DFT results

crystal, symmetry, system, functional, remark, result
CuAl2, I4/mcm, "H-N pair (interstitial H and interstitial N), θ phase structure, 96-site supercell, 4.45 Å apart, sharing no host neighbours, H beside 2 Al, N beside 4 Al", PBEsol on rescaled r²SCAN geometries, not checked against measurements, binding energy (positive for attraction) 0.031 eV
Cu, Fm-3m, "interstitial hydrogen atom paired with a substitutional phosphorus atom on the copper site, 108-site supercell, 4.01 Å apart, sharing 1 host neighbour, H beside 6 Cu", DFT (r2SCAN), not checked against measurements, binding energy (positive for attraction) -0.019 eV
"free-standing defect-free H-phase MoS2 monolayer with one Ru adatom, at 2% biaxial tensile strain", -, -, rev-vdW-DF2 on r²SCAN+rVV10 geometries, the same calculation in r2SCAN+rVV10 missed its lab check, "E_sheet + E_free atom − E_sheet+atom at the most stable site 3.29 eV; energy of the transition state for crossing the sheet, with the free atom as zero -1.27 eV"
Zn adatom on free-standing 1L 1H-MoS2 with one V_Mo point defect, -, -, rev-vdW-DF2 on r²SCAN+rVV10 geometries, the same calculation in r2SCAN+rVV10 missed its lab check, E_sheet + E_free atom − E_sheet+atom at the most stable site 2.79 eV; energy of the lowest-energy site referenced to the adatom on the pristine sheet -2.64 eV
one Ca atom on free-standing graphene with a single C vacancy, -, -, HSE06+rVV10 on r²SCAN+rVV10 geometries, the same calculation in r2SCAN+rVV10 missed its lab check, "E_sheet + E_free atom − E_sheet+atom at the most stable site 3.52 eV; energy of the transition state for crossing the sheet, with the free atom as zero 2.79 eV; energy of the lowest-energy site referenced to the adatom on the pristine sheet -2.62 eV; energy of the penetration transition state referenced to the adatom on the pristine sheet 3.69 eV"
one Sc atom on free-standing pristine monolayer 1H-WSe2, -, -, HSE06+rVV10 on r²SCAN+rVV10 geometries, the same calculation in r2SCAN+rVV10 missed its lab check, "E_sheet + E_free atom − E_sheet+atom at the most stable site 1.18 eV; energy of the transition state for crossing the sheet, with the free atom as zero 0.23 eV"
one Pd atom on free-standing graphene with a divacancy whose 4 rim atoms are replaced by N, -, -, rev-vdW-DF2 on r²SCAN+rVV10 geometries, the same calculation in r2SCAN+rVV10 missed its lab check, E_sheet + E_free atom − E_sheet+atom at the most stable site 5.92 eV; energy of the lowest-energy site referenced to the adatom on the pristine sheet -4.62 eV
one Mg atom on free-standing graphene with a single C vacancy, -, -, rev-vdW-DF2 on r²SCAN+rVV10 geometries, the same calculation in r2SCAN+rVV10 missed its lab check, "E_sheet + E_free atom − E_sheet+atom at the most stable site 1.68 eV; energy of the transition state for crossing the sheet, with the free atom as zero 1.10 eV; energy of the lowest-energy site referenced to the adatom on the pristine sheet -1.52 eV; energy of the penetration transition state referenced to the adatom on the pristine sheet 1.26 eV"
"one Mo adatom on free-standing monolayer 1H-MoS2 with two S vacancies, one per face at the closest possible separation, under 4% biaxial tensile strain", -, -, RPBE on r²SCAN+rVV10 geometries, the same calculation in r2SCAN+rVV10 missed its lab check, "E_sheet + E_free atom − E_sheet+atom at the most stable site 4.13 eV; energy of the transition state for crossing the sheet, with the free atom as zero -2.64 eV; energy of the lowest-energy site referenced to the adatom on the pristine sheet -3.03 eV; energy of the penetration transition state referenced to the adatom on the pristine sheet -1.54 eV"
"single Ti atom on free-standing monolayer 1H-WS2 with a V_WS3 vacancy complex (one W and three neighbouring S, cut from the upper face)", -, -, HSE06+rVV10 on r²SCAN+rVV10 geometries, the same calculation in r2SCAN+rVV10 missed its lab check, "E_sheet + E_free atom − E_sheet+atom at the most stable site 6.95 eV; energy of the transition state for crossing the sheet, with the free atom as zero -6.79 eV; energy of the lowest-energy site referenced to the adatom on the pristine sheet -5.30 eV; energy of the penetration transition state referenced to the adatom on the pristine sheet -5.14 eV"
one Mn atom on free-standing monolayer graphene with three missing atoms forming a trivacancy, -, -, HSE06+rVV10 on r²SCAN+rVV10 geometries, the same calculation in r2SCAN+rVV10 missed its lab check, E_sheet + E_free atom − E_sheet+atom at the most stable site 5.34 eV; energy of the lowest-energy site referenced to the adatom on the pristine sheet -5.31 eV
single Ag atom on freestanding pristine monolayer WS2 in the 1H phase, -, -, HSE06+rVV10 on r²SCAN+rVV10 geometries, the same calculation in r2SCAN+rVV10 missed its lab check, "E_sheet + E_free atom − E_sheet+atom at the most stable site 0.57 eV; energy of the transition state for crossing the sheet, with the free atom as zero 6.65 eV"
one Sr atom on free-standing monolayer 1H-MoS2 with two neighbouring S vacancies in the upper face, -, -, r²SCAN+rVV10, this method missed its lab check, "E_sheet + E_free atom − E_sheet+atom at the most stable site 4.39 eV; energy of the transition state for crossing the sheet, with the free atom as zero 3.56 eV; adsorption energy at the most stable site relative to bulk Sr, negative if more stable than the bulk -2.41 eV; energy at the through-sheet saddle point with respect to bulk strontium 5.54 eV; energy of the lowest-energy site referenced to the adatom on the pristine sheet -2.66 eV; energy of the penetration transition state referenced to the adatom on the pristine sheet 5.29 eV"
Ni single atom on a free-standing 1H-WSe2 monolayer with a single O-for-Se substitution in the top Se layer, -, -, rev-vdW-DF2 on r²SCAN+rVV10 geometries, the same calculation in r2SCAN+rVV10 missed its lab check; a site away from the opening is lower, E_sheet + E_free atom − E_sheet+atom at the most stable site 2.77 eV; energy of the lowest-energy site referenced to the adatom on the pristine sheet 0.00 eV
one W atom on free-standing pristine monolayer InSe, -, -, RPBE on r²SCAN+rVV10 geometries, the same calculation in r2SCAN+rVV10 missed its lab check, "E_sheet + E_free atom − E_sheet+atom at the most stable site 3.10 eV; energy of the transition state for crossing the sheet, with the free atom as zero -0.67 eV"
single Ni atom on free-standing ML 1T-PtS2 with a top-bottom S vacancy pair at the shortest possible separation, -, -, RPBE on r²SCAN+rVV10 geometries, the same calculation in r2SCAN+rVV10 missed its lab check; the empty opening is metastable, "E_sheet + E_free atom − E_sheet+atom at the most stable site 3.67 eV; energy of the transition state for crossing the sheet, with the free atom as zero -2.59 eV; energy of the lowest-energy site referenced to the adatom on the pristine sheet -1.23 eV; energy of the penetration transition state referenced to the adatom on the pristine sheet -0.14 eV"
one Sn atom on substrate-free graphene with a V_6 hole (one C6 ring removed) and one F attached to each of its 6 rim atoms, -, -, HSE06+rVV10 on r²SCAN+rVV10 geometries, the same calculation in r2SCAN+rVV10 missed its lab check; a lower state that displaces an atom of the sheet isn't counted, E_sheet + E_free atom − E_sheet+atom at the most stable site 0.46 eV; energy of the lowest-energy site referenced to the adatom on the pristine sheet 0.00 eV
Al, Fm-3m, "Ru_Al + H_i defect complex, 108-site supercell, 1.72 Å apart, sharing no host neighbours, H beside 3 Al", DFT (r2SCAN), not checked against measurements, binding energy (positive for attraction) -0.047 eV
"Rh/1T-ZrS2 monolayer with one upper-face S monovacancy (one Rh atom, no substrate)", -, -, RPBE on r²SCAN+rVV10 geometries, the same calculation in r2SCAN+rVV10 missed its lab check, "E_sheet + E_free atom − E_sheet+atom at the most stable site 4.86 eV; energy of the transition state for crossing the sheet, with the free atom as zero -2.94 eV; energy of the lowest-energy site referenced to the adatom on the pristine sheet -0.89 eV; energy of the penetration transition state referenced to the adatom on the pristine sheet 1.03 eV"
"single Pd atom on free-standing monolayer 1H-MoSe2 with a V_MoSe3 vacancy complex (one Mo and three neighbouring Se, cut from the upper face)", -, -, r²SCAN+rVV10, this method missed its lab check, "E_sheet + E_free atom − E_sheet+atom at the most stable site 5.01 eV; energy of the transition state for crossing the sheet, with the free atom as zero -4.44 eV; adsorption energy at the most stable site relative to bulk Pd, negative if more stable than the bulk -0.57 eV; energy at the through-sheet saddle point with respect to bulk palladium 0.00 eV; energy of the lowest-energy site referenced to the adatom on the pristine sheet -2.52 eV; energy of the penetration transition state referenced to the adatom on the pristine sheet -1.95 eV"
Mo, Im-3m, "Ti-N pair (Ti on Mo's site and interstitial N), 108-site supercell, 2.15 Å apart, sharing 4 host neighbours, N beside 5 Mo", RPBE on rescaled r²SCAN geometries, "not checked against measurements; the interaction reaches far, so further shells and periodic images may matter", binding energy (positive for attraction) 0.408 eV
Sn adatom on free-standing 1L 1H-MoSe2 with one V_Mo point defect, -, -, HSE06+rVV10 on r²SCAN+rVV10 geometries, the same calculation in r2SCAN+rVV10 missed its lab check, "E_sheet + E_free atom − E_sheet+atom at the most stable site 5.99 eV; energy of the transition state for crossing the sheet, with the free atom as zero -3.72 eV; energy of the lowest-energy site referenced to the adatom on the pristine sheet -4.87 eV; energy of the penetration transition state referenced to the adatom on the pristine sheet -2.61 eV"
"Bi single atom on pristine 1T-phase TiS2 monolayer, free-standing", -, -, RPBE on r²SCAN+rVV10 geometries, the same calculation in r2SCAN+rVV10 missed its lab check, "E_sheet + E_free atom − E_sheet+atom at the most stable site 1.01 eV; energy of the transition state for crossing the sheet, with the free atom as zero 2.38 eV"
one Bi atom on free-standing monolayer 1H-WSe2 with one Se vacancy in the upper face, -, -, HSE06+rVV10 on r²SCAN+rVV10 geometries, the same calculation in r2SCAN+rVV10 missed its lab check, "E_sheet + E_free atom − E_sheet+atom at the most stable site 3.38 eV; energy of the transition state for crossing the sheet, with the free atom as zero 4.30 eV; energy of the lowest-energy site referenced to the adatom on the pristine sheet -3.03 eV; energy of the penetration transition state referenced to the adatom on the pristine sheet 4.65 eV"